Computed values

Compound & Space group & System & Theory & Remark & Photodiode cut-off frequency [GHz] & Saturation photocurrent per unit area [A/cm²] \\
\hline
zinc-blende GeSi & - & - & a photodiode's simulation (drift-diffusion, with HSE06's gap and carriers and r2SCAN's spectrum) & for evenly absorbed light, since the calculation absorbs none & 125.95 & 56357.3 \\
iron arsenic sulfide & P2₁/c & wavelength: 850, thickness: 2000, diameter: 20, bias: 3, gap: HSE06, bands: semilocal & a photodiode's simulation (drift-diffusion, with HSE06's gap and AMSET on r2SCAN's bands) & for evenly absorbed light, since the calculation absorbs none & 1.23 & 550.9 \\